Computed values

ordered LuOI0.5Cl0.5 in C2/m, monoclinic; r²SCAN+rVV10; unsigned quadrupole coupling constant (QCC) of Cl: 6.55 MHz; highest zero-field quadrupole resonance frequency of the Cl nuclei: 3.55 MHz
CuMnCrS4 in Imma, orthorhombic; r²SCAN; unsigned quadrupole coupling constant (QCC) of Mn: 6.95 MHz; highest zero-field quadrupole resonance frequency of the Mn nuclei: 1.98 MHz; chromium electric field gradient (Vzz): 1.04 ×10²¹ V/m²; ηQ(Cr): 0.91; unsigned quadrupole coupling constant (QCC) of Cr: 3.76 MHz; highest zero-field quadrupole resonance frequency of the Cr nuclei: 2.13 MHz